Q: What does r2SCAN+rVV10 give for a Ge atom (in Cl3Ge; bonded to 3 Cl, and to Si of the surface) of reacted GeCl4 (split into Cl3Ge (on Si) and Cl (on Si)) on silicon (100) surface in the 2×1 reconstruction with one hydrogen atom bonded to each dimer atom (areal coverage of 0.85 per square nanometer) (remark: other products may be lower)?
A: The length of the shortest germanium–chlorine bond is 2.15 Å, the max. Ge-Cl bond distance is 2.17 Å, the adsorbate–surface Ge–Si bond length is 2.41 Å and the height relative to the topmost heavy atom of the surface before adsorption is 2.4 Å.

Q: What does r2SCAN+rVV10 give for a Ge atom (in Cl3Ge; bonded to 3 Cl, and to Co of the surface) of reacted GeCl4 (split into Cl3Ge (on Co and Si) and Cl (on Co and Si)) on clean Si-Co-Si trilayer-terminated CoSi$_2$(111) (areal coverage of 0.91 per square nanometer) (remark: other products may be lower)?
A: The length of the shortest germanium–chlorine bond is 2.16 Å, the max. Ge-Cl bond distance is 2.61 Å, the adsorbate–surface Ge–Co bond length is 2.24 Å and the height relative to the topmost heavy atom of the surface before adsorption is 1.9 Å.